Si(100)-(2×1) with two H per dimer, one on each dimer atom, MoOF4 adsorbed, 1.18 nm² supercell, gas pressure 10 Pa | transition-state theory on r²SCAN+rVV10 (remark: not checked against measurements; an electron probably moves on adsorption) | base-10 logarithm of the equilibrium fractional coverage of the intact adsorbate at 250 °C, without reactions: -8.3
the reaction Al(CH3)2F* → Al(CH3)F* + CH3* on Al-terminated γ-TiAl(110) | harmonic transition-state theory on optB88-vdW//rev-vdW-DF2 (remark: the same calculation in rev-vdW-DF2 missed its lab check on barriers) | log₁₀ of the forward rate constant kf (s⁻¹) at 200 °C: 12.1 | log₁₀ of the forward rate constant kf (s⁻¹) at 300 °C: 12.2 | log₁₀ of the forward rate constant kf (s⁻¹) at 400 °C: 12.3 | log10 of the reverse rate coefficient in s⁻¹ per surface site at 300 °C, for unit coverages of the reacting species: 10.8 | log10 of the reactive sticking probability at 300 °C: 0.0
bond scission of adsorbed CH₃C(CH)CC(CH₂)CH₃ that gives CH₃C(CH)CC(CH)CH₃* and H* on ruthenium (10-11) | RPBE//rev-vdW-DF2 (remark: not checked against measurements) | ΔrE for separately adsorbed species: -0.41 eV
atomic hydrogen on the bare GaAs(110) surface, 0.74/nm² coverage | r²SCAN+rVV10 | surface deformation energy: 1.28 eV | interaction energy of the strained adsorbate and surface in the distortion/interaction analysis: -2.94 eV | E_ads,nl (nonlocal dispersion part of the adsorption energy): -0.02 eV | ZPE change on adsorption: 0.20 eV | highest harmonic ν̃ of the adsorbate: 2170 1/cm
α-phase AlF₃(11-20), ligand transfer F* + Sn(acac)2 → acac* + SnF(acac), which hands acac to a top Al atom (originally bonded to 5 F), in-plane supercell area: 1.39 nm2 | RPBE//r²SCAN+rVV10 (remark: not checked against measurements) | adsorption energy E_ads prior to reaction, with negative values for exothermic adsorption: -0.16 eV | energy of reaction between the separated reactants and the separated products: -1.19 eV | E(adsorbed products) − E(separated reactants): 0.48 eV | desorption energy of the volatile product: -1.67 eV
amorphous InGaZnO_x (In/Ga/Zn molar ratio 5/1/6), O atom (bonded to 1 In and 3 Zn; 3.06 Å from the defect) at interstitial H (charge +1; as a hydroxyl; nearest metals Zn at 2.2 Å, Zn at 2.3 Å, Zn at 2.4 Å, In at 2.8 Å and In at 2.9 Å) | HSE06 on r²SCAN geometries (remark: such values missed their lab check; a learned potential made the glass; the sign means little, as η is near 1) | oxygen-17 quadrupolar coupling C_Q: 2.30 MHz
gaseous Bi(vinyl)2⁻, singlet, anion of: divinylbismuth | ωB97X-D3(BJ) | Bi–C interatomic distance (central atom to ligand): 2.224 Å | ∠C–Bi–C: 91 deg
electron-impact cracking of CoHF gas to CoH⁺ + F + 2e⁻ | r²SCAN-D4//ωB97X-D3(BJ) (remark: not checked against measurements) | 0 K thermochemical threshold energy: 13.12 eV
magnesium–bismuth neutral-atom pair in isolation, lowest state found, E(AB) − E(A) − E(B) | scalar-relativistic PBE0 (remark: not checked against measurements; lacks spin-orbit coupling, which matters here) | interatomic potential energy U(r) at r = 1 Å: 131.8 eV | interatomic potential energy U(r) at r = 1.1 Å: 85.95 eV | interatomic potential energy U(r) at r = 1.2 Å: 57.40 eV | interatomic potential energy U(r) at r = 1.3 Å: 39.22 eV | interatomic potential energy U(r) at r = 1.4 Å: 27.30 eV | interatomic potential energy U(r) at r = 1.5 Å: 19.09 eV
splitting of Rh(C₂H₄)₂* into Rh(C₂H₄)* + C₂H₄* on the mixed aluminum/rhodium-terminated RhAl(110) surface | optB88-vdW//rev-vdW-DF2 (remark: the same calculation in rev-vdW-DF2 missed its lab check) | activation energy (Ea) relative to the adsorbed reactant state: 1.02 eV
gas-phase reaction AsPhCl2 → AsCl2 + Ph | CCSD(T)//PBE0-D3(BJ) (remark: not checked against measurements) | bond-breaking enthalpy at 298 K: 304.2 kJ/mol
Lu₃SnC (Pm-3m), relaxed using the r2SCAN functional | r²SCAN+SOC + Boltzmann transport with a constant mean free path (remark: the same calculation in r2SCAN missed its lab check) | ordinary RH at 295 K (low-field limit, negative if electron-like): -6.43 ×10⁻¹⁰ m³/C
cobalt disilicide (CoSi₂) (Fm-3m), Co vacancy defect (v_Co) | r2SCAN (remark: not checked against measurements; the vibrations may not be converged with the k-points; an unusually small prefactor, for which the harmonic approximation is untested) | attempt frequency from Vineyard theory: 0.066 THz
the aqueous half-reaction [MoO2F2(OH)(H2O)]⁻ + e⁻ ⇌ [MoOF2(OH)3]²⁻ | r²SCAN-D4/SMD//B3LYP-D4 with 12 explicit outer waters (remark: the method's mean absolute error on like measurements is 0.30 V) | standard redox potential (vs. SHE): -0.35 V
niobium nitride (NbN) (P-6m2), vacancy-mediated Al diffusion, replacing niobium, with a niobium-site vacancy as its partner | PBEsol on r²SCAN geometries (remark: not checked against measurements) | solute–vacancy binding energy (positive = attractive): 0.44 eV
gas-phase ion-pair formation e⁻ + SiH2MeCl → SiH2Me⁺ + Cl⁻ + e⁻ | CCSD(T)//ωB97X-D3(BJ) (remark: not checked against measurements) | 0 K thermochemical threshold energy: 8.61 eV
MoCp2(NH) adsorbed on Mo/N-terminated β-Mo2N(001) | r²SCAN+rVV10//rev-vdW-DF2 (remark: the same calculation in rev-vdW-DF2 missed its lab check; the program warned about an electronic state; some starts fell apart, so it may be short-lived) | energy of formation from Mo(s), CH₄(g), NH₃(g) and H₂(g): 9.66 eV
Co on Rh(100) in pseudomorphic registry | rev-vdW-DF2 (remark: the same calculation in r2SCAN+rVV10 missed its lab check on wetting) | energy cost per film atom of growing monolayer 1 from strain-free bulk metal (negative when wetting is favoured): 0.18 eV | incremental formation energy per atom of layer 2 vs. unstrained bulk metal: 0.03 eV | incremental formation energy per atom of layer 3 vs. unstrained bulk metal: 0.10 eV | γ(1 ML/substrate) − γ(bare substrate), with μ_metal = E_bulk: 0.39 J m⁻² | mean adatom binding energy in the first ML, gas-phase atom reference (positive = bound): 4.99 eV | energy change per atom on swapping the first monolayer with the substrate's outermost layer: -0.06 eV
gaseous Ag(O2CH), name: (formato)silver | ωB97M-V//ωB97X-D3(BJ) (remark: not checked against measurements) | IP_vert: 9.74 eV | adiabatic ionization potential: 9.35 eV | vertical EA: 1.04 eV | adiabatic electron affinity: 1.22 eV | anion vertical detachment energy: 1.48 eV
gas-phase DEA reaction SnCl₃Br + e⁻ → SnCl₂Br + Cl⁻ | B2GP-PLYP-D3(BJ)//ωB97X-D3(BJ) (remark: not checked against measurements) | 0 K thermochemical threshold energy: -0.05 eV
gas-to-solid reaction forming one MoSi₂(s) from Mo(CO)₆(g) and 2 SiH₂I₂(g), with 6 CO(g) and 4 HI(g) as by-products | ωB97M(2) with measured sublimation enthalpies and rev-vdW-DF2's formation energy of the solid (remark: the same calculation in ωB97M-V missed its lab check) | reaction enthalpy at 298 K: 3.86 eV
pentatitanium trisilicide (Ti₅Si₃) (P6₃/mcm), vacancy-mediated Ti self-diffusion, diffusion of a constituent element | RPBE on r²SCAN geometries (remark: not checked against measurements; activation energies built on it missed their lab check) | Em along [001]: 2.70 eV | upper-bound activation energy for migration in three dimensions: 2.85 eV
amorphous Al₂O₃ with 7.2 OH/nm², reaction O-H* + GeCl4 → O-GeCl3* + HCl, 1.11 nm² periodic slab model | optB88-vdW//r²SCAN+rVV10 (remark: not checked against measurements; one patch of a glass that a learned potential made; the slab has a lower form) | reaction energy from the separated reactants to the adsorbed products: -0.85 eV | E(separated products) − E(separated reactants): -0.39 eV | E_des of the gaseous product: 0.46 eV
hydroxylated monoclinic ZrO2(-111), with 4.5 bridging OH per nm², tricarbonyl(trimethylenemethane)ruthenium adsorbed on a full inhibitor layer of butylphosphonic acid (bound by BuPO3H2 + OH* → PC4H10O3* + H2O; 4.5 per nm²), 1.33 nm² cell | r²SCAN+rVV10 (remark: not checked against measurements; the reference layer relaxed to a lower form) | energy change on adsorption of the intact molecule (negative if bound): -0.61 eV